Computed values

Compound  Space group  System  Functional  Average lattice thermal conductivity at 300 K for a grain size of 20 nm (BTE, machine-learning potential) [W/m·K]
hexagonal Si3N4  P6_3/m  temperature: 300, grain: 20  Boltzmann equation in PET-MAD, on a structure that the potential relaxed and DFT didn't  23.21
tetragonal CuAl3As2Se2  P-4m2  temperature: 300, grain: 20  Boltzmann equation in PET-MAD, on a structure that the potential relaxed and DFT didn't  2.78
Mg2SiO4  Pnma  temperature: 300, grain: 20  Boltzmann equation in PET-OMat, on a structure that the potential relaxed and DFT didn't  4.08
rhombohedral GeSe  R3m  temperature: 300, grain: 20  Boltzmann equation in PET-MAD, on a structure that the potential relaxed and DFT didn't  2.35